Relaxed structures from a DFT study of the aqueous cleavage of the B-O bond of [B(OH)3-OSiH3]⁻ (a cluster model of borosilicate glass) by HF; 3 further explicit waters

They can include metastable forms and fragments. Learned potentials proposed many of the starting structures.

The reactants' complex (1 B, 1 F, 13 H, 7 O and 1 Si atoms, charge -1, singlet), relaxed in B3LYP-D4 in a continuum of water:
23
pbc="F F F"
O 1.488 1.582 -1.646
B 0.349 1.439 -0.78
O -0.498 0.22 -1.321
O -0.526 2.585 -0.807
O 0.784 1.091 0.575
Si 2.26 0.632 1.12
F -2.539 -0.355 -0.074
O -1.54 -2.707 0.471
O -1.59 0.922 2.071
O 0.602 -2.186 -1.131
H 1.229 1.851 -2.538
H -1.378 0.028 -0.804
H -1.213 2.524 -0.128
H 3.272 1.709 0.97
H 2.11 0.317 2.561
H 2.761 -0.579 0.417
H -2 -1.842 0.282
H -2.139 -3.394 0.142
H 1.413 -2.176 -0.599
H -0.691 1.037 1.697
H -2.053 0.445 1.341
H -0.113 -2.499 -0.516
H 0.01 -0.645 -1.303

The products' complex (1 B, 1 F, 13 H, 7 O and 1 Si atoms, charge -1, singlet), relaxed in B3LYP-D4 in a continuum of water:
23
pbc="F F F"
O -0.256 -1.413 0.679
B -1.287 -1.719 -0.323
O -1.962 -2.987 -0.098
O -2.174 -0.559 -0.347
O 0.967 0.854 1.039
Si 1.205 1.386 2.586
F -0.645 -1.883 -1.636
O 2.724 0.672 -1.17
O 0.44 0.397 -2.812
O -0.933 1.831 -0.842
H 0.345 -2.161 0.8
H -2.425 -2.979 0.751
H -2.951 -0.735 -0.896
H -0.09 1.592 3.285
H 2.015 0.417 3.369
H 1.928 2.674 2.487
H 0.494 -0.031 0.894
H 2.223 0.773 -0.334
H 2.01 0.553 -1.836
H -0.045 1.032 -2.235
H 0.104 -0.467 -2.501
H -0.217 1.742 -0.18
H -1.467 1.012 -0.681

An intermediate (1 B, 1 F, 13 H, 7 O and 1 Si atoms, charge -1, singlet), relaxed in B3LYP-D4 in a continuum of water:
23
pbc="F F F"
O -1.002 0.896 3.374
B -0.562 0.619 2.091
O -0.378 -0.688 1.731
O -0.345 1.709 1.296
O -2.338 -1.199 -1.458
Si -3.203 0.09 -0.904
F 0.128 -1.321 -0.748
O 3.428 0.888 -0.716
O 0.681 1.236 -1.147
O 2.715 -1.761 -0.548
H -1.162 0.092 3.89
H -0.145 -0.872 0.784
H 0.03 1.526 0.393
H -2.616 1.38 -1.351
H -4.569 -0.046 -1.464
H -3.284 0.107 0.58
H -1.374 -1.274 -1.198
H 3.993 0.997 -1.495
H 3.269 -0.087 -0.648
H 0.467 0.272 -1.129
H 1.659 1.254 -1.047
H 1.729 -1.662 -0.607
H 2.879 -2.158 0.32
